Q: What does vdW-DF3-opt2 give for tetragonal In2AgNaS4 (I-4)?
A: The mean electron mass is 0.16 m_e.

Q: What does PET-OMat-S+D3(BJ) (machine-learned potential) give for tetragonal Sn2MgBeAs4 (I-42m) (remark: without LO-TO splitting)?
A: The top optical phonon is 526 cm-1.

Task: estimate the DFT-r2SCAN result for orthorhombic Al3La2Si (Pmm2).
Answer: energy of formation -0.64 eV/atom

Q: What does DFT-PBEsol give for tetragonal Y4P3Se (I4/mmm)?
A: The phonon-limited resistivity at 300 K is 15.8 μΩ cm.